Computed values

r²SCAN gives quaternary Heusler MnCoNiSn (space group F-43m) a lowest zone-center optical phonon frequency (negative if imaginary) of 195.0 cm⁻¹.

B3PW91 gives tetragonal aluminum nitride (space group P4_2/mnm) (+2% biaxial strain in the (110) plane, other dimensions held) a calculated E_gap of 5.25 eV. As measured, unstrained AlN (wurtzite, P63mc) has a band gap of 6.2 eV (298 K).

HSE gives trigonal KLi5Bi2 (space group P3m1) a mean atomic volume of 26.1 A^3/atom.

r2SCAN+D3(BJ) predicts that cubic La6LuScO2 (space group Fm-3m) (+1% biaxial strain in the (001) plane, other dimensions held) has a calculated E_gap of 0.00 eV.

RS-DDH predicts that hexagonal Al3P2As (space group P6_3mc) (on the lattice of Ga3P2As) has a calculated E_gap of 2.43 eV.

PET-OMat-S (machine-learned potential) gives cubic V6RhNi (space group Pm-3) a mean atomic volume of 13.2 A^3/atom.

DSH gives monoclinic Mg3CdO2S2 (space group C2) a calculated E_gap of 3.76 eV.

GGA-PBEsol gives Ru3Zn (space group P-6m2) (+2% biaxial strain in the (10-10) plane) a calculated E_gap of 0.00 eV.

TPSS gives hexagonal TiAgAl (space group P6_3/mmc) a mean atomic volume of 16.4 A^3/atom.

HSE06+D3 predicts that GaBrI2 (space group P-1) (at 8 GPa) has a calculated minimum direct band gap of 2.349 eV.

GGA-PBEsol gives orthorhombic AgCuO2 (space group Pmmm) a heat of formation of -0.39 eV atom⁻¹.

WC gives monoclinic BaSr2CaTe4 (space group P2/m) (+0.5% biaxial strain in the (100) plane) a calculated minimum direct band gap of 1.511 eV.

r²SCAN predicts that La2LuO3 (space group P-3m1) has a heat of formation of -3.07 eV atom⁻¹.

rVV10 predicts that TaPdTe3S (space group Cm) (on the lattice of PtPdTe3S) has a mean distance to the closest neighbouring atom of 2.719 Å and a mean Ta-site bond distance (CN = 6) of 2.848 Å.

GGA-PBEsol gives tetragonal Hf3ZrSn2 (space group P-4m2) (-1.5% biaxial strain in the (001) plane) a lowest zone-center optical phonon frequency (negative if imaginary) of 65.07 cm⁻¹.

GGA-PBEsol gives BaSr2Al2MoO9 (space group P-3m1) a K0 of 166 GPa.

OFR2 gives tetragonal Zn2SnTe4 (space group P-42m) a heat of formation of -0.32 eV atom⁻¹.

GGA-PBEsol predicts that trigonal Hg4SiGe3Te4 (space group P3m1) (-1.5% biaxial strain in the (0001) plane) (remark: doubtful) has a strain energy of 2.245 meV/atom.

PET-OMat-S (machine-learned potential) predicts that hexagonal La2ZnNiSb2 (space group P-6m2) has a heat of formation of -0.79 eV atom⁻¹.

GGA-PBEsol gives rhombohedral Cd2Zn3Se2Te3 (space group R3m) (remark: without LO-TO splitting) a highest-frequency Γ mode without LO–TO splitting of 226 cm⁻¹.

r²SCAN gives orthorhombic La3ScS4 (space group Cmmm) (on the lattice of La3YS4) a calculated E_gap of 0.00 eV.

MS-PBEl gives rhombohedral GaAlTe3 (space group R3c) a heat of formation of -0.25 eV atom⁻¹.

r²SCAN predicts that orthorhombic In2Al2NSb3 (space group Amm2) (remark: without LO-TO splitting) has a highest-frequency Γ mode without LO–TO splitting of 925 cm⁻¹.

LDA predicts that CsZnAs (space group P-6m2) has a K0 of 38 GPa.